Simulation summary

PBEsol on HSE06 geometries gives a Si dangling bond (backed by two Si and one O) with As in place of the Si (charge 0; 0.5 Å into the Si from the Si/SiO2 interface at the channel's upper face; nearest its centre are As at 0.0 Å, O at 1.8 Å and Si at 2.4 Å) in a stack of HfO2/SiO2 on Si(001) (remark: atoms' shifts narrowly missed their lab check; one small model of the interface) an initial-state O 1s binding-energy shift caused by the defect (one atom 1.8 Å from the defect's centre) of -0.09 eV, an initial-state Si 2p binding-energy shift caused by the defect (mean over 2 atoms 2.4 Å from the defect's centre) of 0.30 eV, an initial-state O 1s binding-energy shift caused by the defect (one atom 3.0 Å from the defect's centre) of -0.01 eV, an initial-state O 1s binding-energy shift caused by the defect (one atom 3.2 Å from the defect's centre) of -0.02 eV, an initial-state Si 2p binding-energy shift caused by the defect (one atom 3.3 Å from the defect's centre) of -0.11 eV and an initial-state Si 2p binding-energy shift caused by the defect (one atom 3.6 Å from the defect's centre) of -0.02 eV. PBEsol on HSE06 geometries gives interstitial H (charge +1; 0.4 Å into the amorphous SiO2 from the interface; nearest its centre are H at 0.0 Å, O at 1.0 Å and O at 2.2 Å) in a stack of m-HfO2(001) on a-SiO2 (remark: atoms' shifts narrowly missed their lab check; one small model of the interface) an initial-state O 1s binding-energy shift caused by the defect (one atom 3.3 Å from the defect's centre, the lower in value of 2 sorts there) of 0.29 eV, an initial-state O 1s binding-energy shift caused by the defect (one atom 3.3 Å from the defect's centre, the higher in value of 2 sorts there) of 0.51 eV, an initial-state Hf 4f binding-energy shift caused by the defect (one atom 3.3 Å from the defect's centre) of 0.27 eV and an initial-state O 1s binding-energy shift caused by the defect (one atom 3.4 Å from the defect's centre) of 0.41 eV. PBEsol on HSE06 geometries gives a C dangling bond (backed by three Si, a C adatom over a second-layer C) (charge +1; at the interface at the Si face (0001) of 4H-SiC; nearest its centre are C at 0.0 Å, C at 1.7 Å and Si at 1.9 Å) in a stack of SiO2 on the polar faces of 4H-SiC (model 2) (remark: atoms' shifts narrowly missed their lab check; one small model of the interface) an initial-state O 1s binding-energy shift caused by the defect (one atom 3.6 Å from the defect's centre) of 0.44 eV and an initial-state Si 2p binding-energy shift caused by the defect (mean over 2 atoms 3.6 Å from the defect's centre) of 0.54 eV. PBEsol on HSE06 geometries predicts that an O vacancy (charge 0; 0.8 Å into the amorphous Al2O3 from the interface at the Ga face (0001) of Al0.25Ga0.75N; nearest its centre are Al at 1.5 Å, Ga at 1.5 Å and Al at 2.1 Å) in a stack of Al2O3/Al0.25Ga0.75N(0001) (remark: atoms' shifts narrowly missed their lab check; one small model of the interface; the glass has partly ordered) has an initial-state O 1s binding-energy shift caused by the defect (one atom 2.7 Å from the defect's centre, the higher in value of 2 sorts there) of 0.30 eV, an initial-state N 1s binding-energy shift caused by the defect (one atom 2.7 Å from the defect's centre) of -0.18 eV, an initial-state O 1s binding-energy shift caused by the defect (one atom 2.9 Å from the defect's centre, the lower in value of 2 sorts there) of 0.04 eV, an initial-state O 1s binding-energy shift caused by the defect (one atom 2.9 Å from the defect's centre, the higher in value of 2 sorts there) of 0.18 eV, an initial-state Al 2p binding-energy shift caused by the defect (one atom 3.1 Å from the defect's centre) of 0.23 eV and an initial-state N 1s binding-energy shift caused by the defect (one atom 3.1 Å from the defect's centre, the lower in value of 2 sorts there) of -0.23 eV. PBEsol on HSE06 geometries predicts that an O vacancy with added 2 H (charge +2; 0.1 Å into the amorphous InGaZn4O7 from the interface; nearest its centre are H at 0.8 Å, H at 1.4 Å and O at 2.0 Å) in a stack of amorphous InGaZn4O7 with an amorphous HfO2 overlayer (remark: atoms' shifts narrowly missed their lab check; one small model of the interface; includes a wider rearrangement of the stack) has an initial-state O 1s binding-energy shift caused by the defect (one atom 2.9 Å from the defect's centre) of 0.28 eV, an initial-state O 1s binding-energy shift caused by the defect (one atom 3.0 Å from the defect's centre) of 0.14 eV, an initial-state O 1s binding-energy shift caused by the defect (mean over 2 atoms 3.1 Å from the defect's centre) of 0.38 eV, an initial-state Zn 2p binding-energy shift caused by the defect (one atom 3.1 Å from the defect's centre) of 0.12 eV, an initial-state Hf 4f binding-energy shift caused by the defect (one atom 3.1 Å from the defect's centre) of 0.42 eV and an initial-state O 1s binding-energy shift caused by the defect (one atom 3.3 Å from the defect's centre) of 0.38 eV. PBEsol on HSE06 geometries gives an O vacancy (charge 0; 0.5 Å into the amorphous Al2O3 from the interface; nearest its centre are Al at 1.6 Å, Hf at 1.8 Å and O at 2.2 Å) in a stack of amorphous Al2O3 with an amorphous HfO2 overlayer (remark: atoms' shifts narrowly missed their lab check; one small model of the interface) an initial-state O 1s binding-energy shift caused by the defect (one atom 3.4 Å from the defect's centre) of -0.07 eV, an initial-state O 1s binding-energy shift caused by the defect (mean over 2 atoms 3.5 Å from the defect's centre) of -0.04 eV, an initial-state Hf 4f binding-energy shift caused by the defect (one atom 3.6 Å from the defect's centre) of -0.08 eV and an initial-state O 1s binding-energy shift caused by the defect (one atom 3.6 Å from the defect's centre) of -0.25 eV. PBEsol on HSE06 geometries gives an O vacancy (charge +2; 1.2 Å into the amorphous Al2O3 from the interface; nearest its centre are O at 1.7 Å, Al at 1.9 Å and Al at 2.0 Å) in a stack of amorphous SiO2 with an amorphous Al2O3 overlayer (remark: atoms' shifts narrowly missed their lab check; one small model of the interface; includes a wider rearrangement of the stack) an initial-state O 1s binding-energy shift caused by the defect (one atom 2.6 Å from the defect's centre, the 2nd highest in value of 3 sorts there) of 1.33 eV, an initial-state O 1s binding-energy shift caused by the defect (one atom 2.6 Å from the defect's centre, the highest in value of 3 sorts there) of 1.98 eV, an initial-state O 1s binding-energy shift caused by the defect (one atom 2.7 Å from the defect's centre) of 0.17 eV, an initial-state O 1s binding-energy shift caused by the defect (one atom 2.8 Å from the defect's centre) of 1.35 eV, an initial-state O 1s binding-energy shift caused by the defect (one atom 3.1 Å from the defect's centre) of 2.07 eV and an initial-state Si 2p binding-energy shift caused by the defect (one atom 3.2 Å from the defect's centre) of 2.16 eV. PBEsol on r2SCAN geometries gives interstitial C (1.4 Å outside the electrode's outer plane that the polarization points towards; nearest its centre are C at 0.0 Å, Ti at 2.1 Å and Hf at 2.1 Å) in a stack of orthorhombic Hf0.5Zr0.5O2 between TiN(111) electrodes with 5.6 more O per nm² (remark: atoms' shifts narrowly missed their lab check; one small model of the interface; the oxide has a head-to-head domain wall; includes a wider rearrangement of the stack) an initial-state O 1s binding-energy shift caused by the defect (one atom 3.0 Å from the defect's centre) of -0.21 eV, an initial-state N 1s binding-energy shift caused by the defect (one atom 3.0 Å from the defect's centre) of -0.05 eV, an initial-state N 1s binding-energy shift caused by the defect (mean over 2 atoms 3.1 Å from the defect's centre) of -0.05 eV, an initial-state O 1s binding-energy shift caused by the defect (one atom 3.1 Å from the defect's centre) of -0.10 eV, an initial-state O 1s binding-energy shift caused by the defect (mean over 2 atoms 3.2 Å from the defect's centre) of -0.14 eV and an initial-state O 1s binding-energy shift caused by the defect (one atom 3.3 Å from the defect's centre) of -0.15 eV. PBEsol on HSE06+D3(BJ) geometries predicts that interstitial H (charge +1; 0.2 Å into the amorphous HfO2 from the interface; nearest its centre are H at 0.0 Å, O at 1.0 Å and S at 2.0 Å) in a stack of non-crystalline HfO2 on top of a single MoS2 monolayer (remark: atoms' shifts narrowly missed their lab check; one small model of the interface) has an initial-state O 1s binding-energy shift caused by the defect (one atom 3.7 Å from the defect's centre) of 0.18 eV, an initial-state Hf 4f binding-energy shift caused by the defect (one atom 3.7 Å from the defect's centre) of 0.17 eV and an initial-state S 2p binding-energy shift caused by the defect (one atom 3.7 Å from the defect's centre) of 0.13 eV. PBEsol on HSE06 geometries predicts that an O vacancy with added H (charge +3; 4.6 Å into the β-Ga2O3 from the interface; nearest its centre are H at 0.0 Å, O at 1.1 Å and O at 1.4 Å) in a stack of a-Al2O3/(-201) β-Ga2O3 heterostructure (remark: atoms' shifts narrowly missed their lab check; one small model of the interface; the glass has partly ordered; includes a wider rearrangement of the stack; atoms move off their sites; the passivant doesn't stay bonded at the defect) has an initial-state O 1s binding-energy shift caused by the defect (one atom 1.1 Å from the defect's centre) of 1.98 eV, an initial-state O 1s binding-energy shift caused by the defect (one atom 1.4 Å from the defect's centre) of 1.27 eV, an initial-state Ga 2p binding-energy shift caused by the defect (one atom 2.4 Å from the defect's centre, the lower in value of 2 sorts there) of 0.82 eV, an initial-state Ga 2p binding-energy shift caused by the defect (mean over 2 atoms 2.4 Å from the defect's centre, the higher in value of 2 sorts there) of 0.93 eV, an initial-state Ga 2p binding-energy shift caused by the defect (mean over 2 atoms 2.5 Å from the defect's centre) of 0.65 eV and an initial-state O 1s binding-energy shift caused by the defect (one atom 2.5 Å from the defect's centre) of 0.50 eV. PBEsol on HSE06 geometries predicts that a Si dangling bond (backed by one Ge, one O and one Si) (charge 0; spin moment 1 μB; 0.6 Å into the Si0.75Ge0.25 from the Si0.75Ge0.25/SiO2 interface at the channel's upper face; nearest its centre are Si at 0.0 Å, O at 1.7 Å and Si at 2.3 Å) in a stack of HfO2/SiO2 on s-Si0.75Ge0.25(001) (pseudomorphic to Si) (remark: atoms' shifts narrowly missed their lab check; one small model of the interface; the alloy is an ordered stand-in) has an initial-state O 1s binding-energy shift caused by the defect (mean over 2 atoms 3.9 Å from the defect's centre) of 0.00 eV, an initial-state Si 2p binding-energy shift caused by the defect (mean over 2 atoms 3.9 Å from the defect's centre) of 0.01 eV and an initial-state Si 2p binding-energy shift caused by the defect (one atom 4.0 Å from the defect's centre) of 0.01 eV. PBEsol on r2SCAN geometries gives a Ti vacancy (in the electrode's outer plane; nearest its centre are Ti at 1.6 Å, O at 1.7 Å and N at 2.2 Å) in a stack of amorphous HfO2 between TiN(001) electrodes with 5.2 more O per nm² (remark: atoms' shifts narrowly missed their lab check; one small model of the interface; the stack has a lower, rebuilt form; atoms move off their sites) an initial-state O 1s binding-energy shift caused by the defect (one atom 3.1 Å from the defect's centre) of 0.00 eV, an initial-state Ti 2p binding-energy shift caused by the defect (one atom 3.2 Å from the defect's centre, the lower in value of 2 sorts there) of 0.01 eV, an initial-state Ti 2p binding-energy shift caused by the defect (one atom 3.2 Å from the defect's centre, the higher in value of 2 sorts there) of 0.10 eV, an initial-state O 1s binding-energy shift caused by the defect (one atom 3.4 Å from the defect's centre) of 0.01 eV and an initial-state Hf 4f binding-energy shift caused by the defect (one atom 3.4 Å from the defect's centre) of 0.01 eV. PBEsol on HSE06 geometries gives an O vacancy with added H (charge +2; spin moment 1 μB; 1.4 Å into the amorphous InGaZnO4 from the interface; nearest its centre are H at 0.0 Å, O at 1.0 Å and O at 2.5 Å) in a stack of amorphous InGaZnO4 with an amorphous SiO2 overlayer (remark: atoms' shifts narrowly missed their lab check; one small model of the interface; includes a wider rearrangement of the stack; atoms move off their sites; the passivant doesn't stay bonded at the defect) an initial-state O 1s binding-energy shift caused by the defect (one atom 1.0 Å from the defect's centre) of 1.60 eV, an initial-state O 1s binding-energy shift caused by the defect (one atom 2.5 Å from the defect's centre) of 0.22 eV, an initial-state Zn 2p binding-energy shift caused by the defect (one atom 2.6 Å from the defect's centre) of 0.83 eV, an initial-state In 3d binding-energy shift caused by the defect (one atom 2.6 Å from the defect's centre, the lower in value of 2 sorts there) of 0.23 eV, an initial-state In 3d binding-energy shift caused by the defect (one atom 2.6 Å from the defect's centre, the higher in value of 2 sorts there) of 0.31 eV and an initial-state In 3d binding-energy shift caused by the defect (one atom 2.7 Å from the defect's centre) of 0.69 eV. PBEsol on HSE06 geometries gives interstitial H (charge +1; 3.6 Å into the amorphous SiO2 from the interface at the N face (000-1) of GaN; nearest its centre are H at 0.0 Å, O at 1.0 Å and O at 1.8 Å) in a stack of SiO2/GaN (polar faces) (remark: atoms' shifts narrowly missed their lab check; one small model of the interface) an initial-state O 1s binding-energy shift caused by the defect (one atom 3.4 Å from the defect's centre, the lower in value of 2 sorts there) of 0.64 eV, an initial-state O 1s binding-energy shift caused by the defect (one atom 3.4 Å from the defect's centre, the higher in value of 2 sorts there) of 0.82 eV and an initial-state O 1s binding-energy shift caused by the defect (one atom 3.5 Å from the defect's centre) of 0.44 eV. PBEsol on HSE06 geometries predicts that an O vacancy with added H (charge 0; spin moment 1 μB; 1.1 Å into the Si from the interface; nearest its centre are Si at 1.6 Å, H at 1.6 Å and Si at 1.7 Å) in a stack of SiO2 on (001) silicon (model 2) (remark: atoms' shifts narrowly missed their lab check; one small model of the interface; the passivant doesn't stay bonded at the defect) has an initial-state O 1s binding-energy shift caused by the defect (one atom 3.0 Å from the defect's centre) of -0.26 eV, an initial-state O 1s binding-energy shift caused by the defect (mean over 2 atoms 3.2 Å from the defect's centre) of 0.01 eV, an initial-state Si 2p binding-energy shift caused by the defect (one atom 3.3 Å from the defect's centre) of 0.11 eV, an initial-state Si 2p binding-energy shift caused by the defect (one atom 3.5 Å from the defect's centre) of -0.03 eV, an initial-state Si 2p binding-energy shift caused by the defect (one atom 4.0 Å from the defect's centre) of -0.02 eV and an initial-state Si 2p binding-energy shift caused by the defect (one atom 4.3 Å from the defect's centre) of 0.18 eV. PBEsol on HSE06 geometries gives an O vacancy (charge +2; 4.2 Å into the amorphous HfO2 from the interface; nearest its centre are O at 0.1 Å, Hf at 2.0 Å and Hf at 2.1 Å) in a stack of HfO2/Si(001) interface (remark: atoms' shifts narrowly missed their lab check; one small model of the interface; includes a wider rearrangement of the stack; atoms move off their sites; the defect has rebonded away from its first site; not converged with the cell's size) an initial-state O 1s binding-energy shift caused by the defect (one atom 0.1 Å from the defect's centre) of 0.38 eV, an initial-state Hf 4f binding-energy shift caused by the defect (one atom 2.0 Å from the defect's centre) of 0.48 eV, an initial-state Hf 4f binding-energy shift caused by the defect (one atom 2.1 Å from the defect's centre) of 0.36 eV, an initial-state Hf 4f binding-energy shift caused by the defect (one atom 2.2 Å from the defect's centre) of 0.44 eV, an initial-state O 1s binding-energy shift caused by the defect (one atom 2.7 Å from the defect's centre, the lower in value of 2 sorts there) of 0.41 eV and an initial-state O 1s binding-energy shift caused by the defect (one atom 2.7 Å from the defect's centre, the higher in value of 2 sorts there) of 0.84 eV.